First-principles data

At the r2SCAN level, orthorhombic Al1 Cu1 Ni2 (Pmmm, No. 47) shows a theoretical density of 7.664 g/cm^3, a ⟨d_NN⟩ of 2.460 Å, an a of 2.708 Å, a lattice constant b of 3.143 Å, a c-axis length of 5.293 Å and a minimum nearest-neighbour distance for Ni of 2.460 Å.